Computed values

the (11-20) 2H-NbLiS2 surface (6.7 Å film) was studied in DFT (LDA) (remark: doubtful: it includes the strain energy of another functional's geometry), where its surface energy equals 1.87 J/m². Within DFT-r2SCAN, 1T-SnS2 (remark: doubtful: it includes the strain energy of another functional's geometry) is found to have a formation energy of -0.49 eV per atom. When it is measured, the formation enthalpy is -36.7 kcal/mol (298 K).